First-principles data

1. ordered Cd0.5Hg0.5S0.5Te0.5 (R3m), -1.2% (10-10) biaxial strain: MACE-MPA-0 (machine-learned potential) (remark: without LO-TO splitting) highest optical phonon frequency at Γ 260 cm⁻¹